{"compound": "Ti", "space_group": "P6/mmm", "system": "(0001) surface, 12.1 Å film", "method": "PET-OMat-S (machine-learned potential)", "γ_surf [J/m2]": 1.76, "experiment": "Ti (phase not stated): mean surface energy = 1.7 J/m² (high temperature, printed temperature unit doubtful)"}
{"compound": "ZrSiC2", "space_group": "P63mc", "method": "PET-MAD-S 1.6 (machine-learned potential)", "B0 [GPa]": 157}
{"compound": "nickel monoaluminide", "system": "(110) slab, t ≈ 10 Å, outermost Al atoms replaced with In", "method": "DFT-PBEsol", "calculated energy gap [eV]": 0.00}
{"compound": "InGaS3", "space_group": "R3c", "system": "neutral Ga vacancy, 30-atom cell, from the pure elements", "method": "DFT-r2SCAN", "remark": "doubtful: it includes the strain energy of another functional's geometry", "formation energy E_f [eV]": 5.06}
{"compound": "CdBiS2Cl(001) surface", "space_group": "Pnma", "system": "film 18.8 angstroms in thickness", "method": "HSE06@PBE", "ionization potential [eV]": 5.61}
{"compound": "ordered Hf0.5Zr0.5O2", "space_group": "P-4m2", "system": "point defect Bi_Hf, with 12.5% bismuth", "method": "DFT-PBE", "calculated maximum gap around the Fermi energy [eV]": 2.965, "calculated gap between the highest occupied and lowest unoccupied levels [eV]": 0.233}
{"compound": "WMo3Se4Te4", "space_group": "P3m1", "system": "Bi substituting for Te (site 1 of 4), 1 in 12", "method": "PBE+D3(BJ)", "a [Å]": 3.375, "lattice parameter c [Å]": 26.61, "⟨dNN⟩ (dopant site, 3-fold coordination) [Å]": 2.876, "atomic volume change ΔΩ/Ω0 [%]": -0.022}
{"compound": "Zr3WMo2N6", "space_group": "R3", "system": "point defect Hf_Zr (site 2 of 3), with 16.7% hafnium", "method": "DFT-PBEsol", "a [Å]": 5.095, "lattice parameter c [Å]": 17.37, "⟨dNN⟩ (dopant site, 6-fold coordination) [Å]": 2.253, "atomic volume change ΔΩ/Ω0 [%]": -0.247}
{"compound": "HfSiC2", "space_group": "P6_3mc", "system": "point defect Si_C^0 (next to 1 Hf and 3 Si), 32-atom simulation cell, with respect to the elemental phases", "method": "PET-OMat-S (machine-learned potential)", "formation energy E_f [eV]": 0.34}
{"compound": "cesium lead tribromide(100) surface", "space_group": "I4/mcm", "system": "film 8.1 angstroms in thickness", "method": "DFT-PBEsol", "γ_surf [J/m2]": 0.12}
{"compound": "ZrTi2C3", "space_group": "P-3m1", "system": "point defect V_C^0 (next to 3 Ti and 3 Zr), supercell size: 24 atoms", "method": "DFT-r2SCAN", "mean outward relaxation of the nearest neighbours around the defect [Å]": 0.072, "maximum host-atom displacement Δr_max [Å]": 0.098}
{"compound": "InGaAsBi", "space_group": "R3m", "system": "(11-20) surface, 4.5 Å film", "method": "DFT-PBE", "ionization potential [eV]": 4.73}
{"compound": "Tl3NbS2Se2", "space_group": "Fmm2", "method": "DFT-PBE", "a [Å]": 10.82, "length of lattice vector b [Å]": 11.59, "lattice parameter c [Å]": 7.970, "crystal density [g/cm³]": 6.170, "mean nearest-neighbor separation [Å]": 2.646, "average distance d_avg from Nb to the 4 nearest atoms [Å]": 2.355}
{"compound": "ordered Hg0.6Zn0.2Cd0.2Se0.2Te0.8", "space_group": "Cm", "method": "DFT-PBEsol", "formation enthalpy [eV/atom]": -0.20}
{"compound": "Ti4N4Cl3Br", "space_group": "Fmm2", "system": "sheet, 1 layer", "method": "r2SCAN+D3(BJ)-ATM", "cleavage energy [J/m2]": 0.19}
{"compound": "ordered InGaSb0.75As0.25Bi", "space_group": "R3m", "method": "DFT-PBEsol", "crystal density [g/cm³]": 6.419, "mean nearest-neighbor separation [Å]": 2.732, "a [Å]": 4.545, "lattice parameter c [Å]": 87.40, "average distance d_avg from Sb to the 4 nearest atoms [Å]": 2.757, "average distance d_avg from As to the 4 nearest atoms [Å]": 2.668}